| Compound | System | Method | Smallest bonded Si–O distance [angstrom] | Maximum Si–O bond length [angstrom] | Si-Cl bond distance [angstrom] |
|---|---|---|---|---|---|
| chlorine-terminated (101) surface of α-cristobalite SiO2 with 4.9 Cl atoms/nm² | surface Si atom (bonded to 3 O and Cl; 1.9 Å below the surface's top heavy atom; one of 4 alike) | r2SCAN+rVV10 | 1.61 | 1.62 | 2.02 |